Within r²SCAN, ZnGaAsS (space group R3m) is found to have a volumetric mass density of 4.73 g cm⁻³, an energy above the lowest-energy combination of other phases of 40 meV/atom and an E_coh per atom of 3.21 eV/atom.